Simulation summary

hydroxylated monoclinic ZrO2(-111), with 4.5 bridging OH per nm², reaction O-H* + Hf(NMe2)4 → O-Hf(NMe2)3* + HNMe2 (Hf(NMe2)4 = tetrakis(dimethylamido)hafnium) at a full inhibitor layer of aniline (bound by aniline + OH* → C6H6N* + H2O; 2.3 per nm²), 1.33 nm² cell
functional: HSE06-D3(BJ)//r2SCAN+rVV10
remark: not checked against measurements
final-state energy with products adsorbed, relative to reactants at infinite separation: -1.73 eV
reaction energy from the separated reactants to the separated products: -1.25 eV

gas-phase dissociative ionization e⁻ + AlMe2(OtBu) → AlMe2 + OtBu⁺ (rearranged) + 2 e⁻
functional: PBE0-D3(BJ)//ωB97X-D3(BJ)
remark: not checked against measurements
thermochemical onset at 0 K: 10.71 eV

gas-phase ion-pair formation e⁻ + Pd(acac) → Pd⁺ + acac⁻ + e⁻, acac: acetylacetonato
functional: r2SCAN-D4//ωB97X-D3(BJ)
remark: not checked against measurements
thermochemical onset at 0 K: 8.64 eV

Ru(0001), with a quarter layer of O in hcp hollows (2×2), removal of one surface atom as Ru(g), cell area 1.01 nm²
functional: RPBE//r2SCAN+rVV10
remark: not checked against measurements; an upper bound
E_removal (easiest site found, any ligands from the surface): 6.69 eV

[Zn(C4H5O6)(H2O)4]⁺ dissolved in water, octahedral, singlet, ligand bound by 1 alcohol OH and 1 carboxyl O, protonated at alcohol O, carboxyl O and coordinated alcohol O; ligand, in any protonation state: L-tartrate
functional: ωB97M-V/SMD//B3LYP-D4 with no outer waters
E_HOMO: -10.107 eV
ε_LUMO (orbital may be diffuse): 0.350 eV
implicit solvation energy: -443.0 kJ/mol
dipole moment about the center of mass: 17.96 D

vapor-phase elimination of atomic H from In(O)H to give InO
functional: B2GP-PLYP-D3(BJ)//ωB97X-D3(BJ)
remark: not checked against measurements
bond strength (BDE, 0 K): 2.51 eV

mono-H-terminated Si(111), one H per top-layer Si, etch step (*Si)Ge(OH)3 → *Si(OH) + Ge(OH)2(g) (Ge(OH)2 leaving), cell area 1.15 nm²
functional: r2SCAN+rVV10
ΔZPE‡: -0.02 eV
ΔZPE of reaction with the products at infinite separation: -0.02 eV

gas-phase reaction TaCl5(NCMe) → TaCl5 + MeCN, NCMe: acetonitrile
functional: a collision-limit estimate on ωB97M-V//PBE0-D3(BJ)
remark: not checked against measurements
log10 of an upper bound on the high-pressure rate constant in s⁻¹ at 200 °C: 9.3
log10 of an upper bound on the high-pressure rate constant in s⁻¹ at 300 °C: 10.8
log10 of an upper bound on the high-pressure rate constant in s⁻¹ at 400 °C: 11.8

dissociation of an isolated CoCl2Br molecule into CoClBr and Cl⁻ upon capture of a free electron
functional: B2GP-PLYP-D3(BJ)//ωB97X-D3(BJ)
remark: not checked against measurements
thermochemical onset at 0 K: -1.79 eV

cyclo[CH2CH2CHCHCH]* on Ir(111)
functional: rev-vdW-DF2
shortest interfacial C–Ir bond, adsorbate C to surface Ir: 2.14 Å
r_max(C–C), adsorbate-internal bonds: 1.55 Å

the aqueous cleavage of the Si-O bond of Si(OSiH3)2(SiH3)-OSiH3 (a cluster model of silicon's native oxide) by water (helped by H3PO4), 3 further explicit waters, etchant at 1 mol/L, direct path with no adduct
functional: LC-ωPBE-D3(BJ)/SMD//B3LYP-D4
remark: this method missed its lab check
Gibbs free energy of association of the separated reactants into the reactant complex at 25 °C: 31.5 kJ/mol
ΔG(separated reactants → TS, 25 °C) for concerted Si–O bond formation and cleavage with 3 H transfers: 90.3 kJ/mol
relative free energy of the product complex (PC) at 25 °C, with the sum of the isolated reactants set to zero: 33.7 kJ/mol

α-cristobalite SiO2(101) surface with 4.9 single silanol groups per nm², O atom (in Cl3HfMgO; bonded to Hf and Mg) of the adsorbed product of the step Mg-O-H* + HfCl4 → Mg-O-HfCl3* + HCl (earlier: MgCp2 binds at O-H and loses Cp as CpH, then H2O replaces the grafted group's Cp with OH, releasing CpH), at a coverage of 0.61/nm²
functional: HSE06 ΔSCF on r2SCAN+rVV10 geometries
remark: not checked against measurements; the product may have lower forms
O 1s chemical shift referenced to the oxygen atom bonded to 2 H in the free H2O molecule: -3.99 eV

amorphous phase of In-Ga-Zn-O with 2:3:1 cation stoichiometry, In atom (neighbours O at 2.07, 2.10, 2.17, 2.19 and 2.44 Å; nearest metal Ga at 3.13 Å; 2.13 Å from the defect) at an O vacancy (charge +1; the missing O was bonded to 1 In and 2 Ga; nearest metals Ga at 1.8 Å, In at 2.1 Å, Ga at 2.6 Å, Ga at 3.4 Å and Ga at 3.7 Å)
functional: LAK on r2SCAN geometries
remark: a learned potential made the glass; this form is never the stable one in HSE06
s-orbital spin population in the atom's PAW sphere: 0.052 electrons
p contribution to the atom's net spin in its projector augmented-wave (PAW) sphere: 0.038 electrons
n_d↑ − n_d↓ in the atom's PAW sphere: 0.007 electrons

N-substituted m-phase ZrO2 (P21/c) with an anion-site N fraction of 3.12% and a compensating O-vacancy fraction of 1.56%, Zr32O61N2 supercell, zero stress
functional: hybrid DFT (HSE06)
remark: not checked against measurements
min(a_pc, b_pc, c_pc): 5.157 Å
intermediate pseudocubic lattice parameter: 5.199 Å
largest pseudocubic lattice parameter: 5.321 Å

gaseous MoCl3(NCMe), name: (acetonitrile)trichloromolybdenum
functional: PBE0-D3(BJ)//ωB97X-D3(BJ)
E_elec(S = 1/2) − E_elec(S = 3/2): 0.27 eV

a-HfO2 (6.7 OH/nm²), N atom (in C11H24HfN3; bonded to H, 2 C and Hf; donating an H bond to O) of reacted HfCp(NMe2)3 (split into C9H17HfN2 (on O) and C2H7N (with H from the slab, with no bond to the surface)), at a coverage of 0.84/nm²
functional: PBEsol ΔSCF on r2SCAN+rVV10 geometries
remark: its lab check passed, but had no case like this; one small patch, and a learned potential made the glass; other products may be lower
N 1s XPS binding energy referred to the vacuum level of the surface before adsorption and calibrated to a single measured peak: 403.48 eV

Ni-site Ti in the Σ5 (310)/[001] symmetric tilt GB of NiAl with the CsCl structure, solute coverage of 1.29 nm⁻²
functional: PBEsol + Landauer transport
remark: the same calculation in r2SCAN missed its lab check on pure metals' clean boundaries; what a magnetic solute adds depends strongly on the functional; the functionals differ on the solute's moment; may not be converged; its magnetic state is unsure
segregation-induced change in GB specific resistance: 0.405 fΩ m²
resistance-area product: 0.961 fΩ m²
mean electron reflection probability: 49.2 %
Landauer conductance divided by cross-sectional area: 0.5116 ×10¹⁵ S/m²

gas-phase reaction AsH2(CF3) → AsH + CHF3
functional: ωB97M-V//PBE0-D3(BJ)
remark: not checked against measurements; the products need a change of spin
ΔH^‡(298 K), single step: 248.4 kJ/mol
ΔG‡ (298 K, 1 bar), one step: 247 kJ/mol
ΔG‡ (500 K, 1 bar), one step: 246 kJ/mol
ΔG‡ (700 K, 1 bar), one step: 246 kJ/mol

Al-terminated Al3Ti(110) slab with adsorbed cyclo[CH2CH2CH2CH2CH2CH2]
functional: rev-vdW-DF2
intra-adsorbate C–C bond length: 1.53 Å

S substituting for Si at the Σ3 (112)[1-10] symmetric tilt grain boundary in fluorite CoSi2, solute coverage of 2.89 nm⁻²
functional: LAK + Landauer transport
remark: the same calculation in r2SCAN missed its lab check on pure metals' clean boundaries; the solute changed the boundary's structure; may not be converged
segregation-induced change in GB specific resistance: -0.39 fΩ m²
resistance-area product: 1.42 fΩ m²
mean electron reflection probability: 53.3 %
Landauer conductance divided by cross-sectional area: 0.3767 ×10¹⁵ S/m²

Cl in place of one Cu atom 3.6 Å below the Cu(100) surface
functional: rev-vdW-DF2
remark: this method missed its lab check on pure metals
ΔE for host + HCl(g) → host with Cl replacing one Cu + ½ H2(g) + Cu(s): 2.20 eV
segregation energy ΔE_seg referenced to a like site 5.4 Å beneath the surface (negative values favour this site): 0.11 eV

β-Si3N4(0001) surface with 6.0 NH2/nm² and 6.0 NH/nm², reaction N-SiHCl2* + NH3 → N-SiHCl(NH2)* + HCl (co-reactant's ligand exchange; following N-H* + SiHCl3 → N-SiHCl2* + HCl; the grafted Si is bonded to one NH of the surface), surface supercell of 1.50 nm²
functional: HSE06-D3(BJ)//r2SCAN+rVV10
remark: r2SCAN+rVV10 missed its lab check on barriers
activation barrier from the adsorbed state: 0.49 eV
saddle-point energy relative to the separated reactants: 0.06 eV
max(E_j − E_i) over all states i and later states j of the reaction path, including the desorbed state: 0.94 eV

Pt2Si [I4/mmm], N_i defect
functional: DFT (r2SCAN)
remark: not checked against measurements
E_f − E_f,min for N sites, Pt-rich limit bounded by zero native defect formation energy: 0.14 eV
E_f − E_f,min for N sites, Si-rich limit bounded by zero native defect formation energy: 1.67 eV
ΔE_f relative to the most stable N site (midpoint chemical potentials): 0.90 eV

low-density amorphous InGaZnO4 (5.53 g/cm³), O atom (bonded to 1 In, 1 Ga and 1 Zn; 2.98 Å from the defect) at an O vacancy holding one H (charge -1; as H on metal; the missing O was bonded to 2 In, 1 Ga and 1 Zn; nearest metals Zn at 1.9 Å, Ga at 2.0 Å, In at 2.6 Å, In at 2.8 Å and Ga at 3.2 Å)
functional: DFT (r2SCAN)
remark: not checked against measurements; a learned potential made the glass; metals trap two of the electrons, and in HSE06 such forms are almost never as stable as charge +1; without the cell's charged background, about 0.2 eV higher per unit of positive charge; with the core hole its sign may differ
O 1s BE shift (initial state only) vs. mean O BE of the defect-free film: 0.03 eV
defect-induced initial-state shift in the O 1s binding energy of the same atom: 0.28 eV

amorphous indium gallium oxide (In:Ga = 1:5 in atomic ratio) with interstitial hydrogen, independent structural model 8 with 180 atoms
functional: HSE06 + transition-state theory with r2SCAN prefactors
remark: a learned potential made the glass; the activation energy is too high, to judge by measurements
log₁₀ D_eff (cm² s⁻¹) at 100 °C, accounting for trapping in charge state -1, with the Fermi level at the conduction-band minimum: -18.3
log₁₀ D_eff (cm² s⁻¹) at 200 °C, accounting for trapping in charge state -1, with the Fermi level at the conduction-band minimum: -14.5
log₁₀ D_eff (cm² s⁻¹) at 300 °C, accounting for trapping in charge state -1, with the Fermi level at the conduction-band minimum: -12.1
log₁₀ D_eff (cm² s⁻¹) at 400 °C, accounting for trapping in charge state -1, with the Fermi level at the conduction-band minimum: -10.5

CoMo2B2 [Immm], crystal structure from r²SCAN, cell edges a, b, c in order of increasing length
functional: PBEsol + Boltzmann transport with a constant relaxation time
remark: the same calculation in r2SCAN missed its lab check on Hall coefficients for a constant mean free path
295 K ordinary Hall coeff. (low field, B along a, − for electrons, + for holes): 0.329 ×10⁻¹⁰ m³/C
ordinary Hall effect (OHE) coefficient in a weak b-axis magnetic field at 295 K (negative for electrons): -1.42 ×10⁻¹⁰ m³/C
R_H (ordinary, B → 0, B ∥ c, T = 295 K, negative if electron-like): 1.83 ×10⁻¹⁰ m³/C
directionally averaged low-field Hall coefficient R_0 at T = 295 K: 0.248 ×10⁻¹⁰ m³/C

a shorted capacitor of wurtzite AlN (0001) between Re(0001) electrodes, 8 cation planes thick, hcp Re strained to fit the film, abrupt single-domain model, planes counted from the interface that the polarization points away from
functional: r2SCAN+rVV10
remark: not checked against measurements
layer-resolved out-of-plane cation–anion polar shift (cation layer 7): 0.59 Å
layer-resolved out-of-plane cation–anion polar shift (cation layer 8): 0.63 Å

Pca2₁ HfO2 with Y on 12.5% and Nb on 12.5% of the cation sites, no applied stress, one SQS realization with cell contents Hf24Y4Nb4O64
functional: r2SCAN+rVV10
average Born effective charge of Y: 4.00 e
average Born effective charge of Hf: 5.25 e
average Born effective charge of Nb: 6.19 e
average Born effective charge of O: -2.61 e

Pd2Zr [I4/mmm], r2SCAN-relaxed structure
functional: DFT (PBEsol)
remark: the lattice has imaginary phonons at 295 K in one or more functionals
ballistic conductance per unit area across the (001) plane: 0.450 ×10¹⁵ S/m²
ballistic conductance per unit area across the (100) plane: 0.713 ×10¹⁵ S/m²
ballistic conductance per unit area across the (110) plane: 0.707 ×10¹⁵ S/m²
ballistic conductance per unit area across the (101) plane: 0.677 ×10¹⁵ S/m²
ballistic conductance per unit area across the (111) plane: 0.691 ×10¹⁵ S/m²

rutile TiO2 [P42/mnm], Fe on Ti's site, charge +1, spin 3/2, about C2v symmetry, nucleus: O with 3 Ti at 1.92 to 2.03 Å, 3.54 Å from the atom with the most spin, mean of 2 alike
functional: hybrid DFT (HSE06)
remark: this charge is never the stable one; the ground state is unsure; the sign means little, as η is near 1
nuclear quadrupole coupling constant of ¹⁷O: -1.62 MHz
asymmetry parameter η: 0.96

net reaction MoCl4(gas) + 4 Al(CH3)3(gas) → Mo(solid) + 4 Al(CH3)2Cl(gas) + 2 C2H6(gas)
functional: r2SCAN+rVV10//rev-vdW-DF2
remark: this method missed its lab check, putting depositions too far uphill
ΔE_el for the reaction: -5.38 eV
reaction Gibbs energy at 200 °C with all gaseous species at partial pressures of 1 bar: -5.45 eV
reaction Gibbs energy at 300 °C with all gaseous species at partial pressures of 1 bar: -5.50 eV
reaction Gibbs energy at 400 °C with all gaseous species at partial pressures of 1 bar: -5.54 eV

amorphous In-Zn oxide (In:Zn = 5:1), O atom (bonded to 4 In at 2.10 to 2.29 Å), defect-free, quenched sample 1
functional: LAK on r2SCAN geometries
remark: such values missed their lab check; a learned potential made the glass
¹⁷O quadrupole coupling constant (C_Q): -1.89 MHz